Computed values

| Compound | System | Functional | Remark | e33 [C/m²] | e31 [C/m²] | e32 [C/m²] | e15 [C/m²] | e24 [C/m²] |
|---|---|---|---|---|---|---|---|---|
| La,V-codoped polar orthorhombic HfO2 (Pca2₁) with 3.12% La and 3.12% V on the cation sites | unstressed, one Hf30LaVO64 special quasi-random structure, single-domain, long axis labelled 1, positive 3 along the polarization relative to the fluorite parent phase | DFT-LDA | not checked against measurements | -2.38 | -3.06 | -2.31 | -0.43 | 0.57 |